Compound & Symmetry & Case & Method & Remark & ⁴³Ca Fermi contact coupling [MHz] & Anisotropic ⁴³Ca hyperfine constant b (A∥ = a + 2b) [MHz] \\
\hline
monoclinic ZrO2 & P21/c & Ca on Zr's site next to a vacancy of O, charge -1, spin 1/2, on the O site with 3 Zr at a mean 2.09 Å, about C1 symmetry, nucleus: Ca with 6 O at 2.19 to 2.36 Å, part of the defect, 4.06 Å from the atom with the most spin & PBEsol on HSE06 geometries & the isotropic part lacks core polarization & -17.2 & -1.77 \\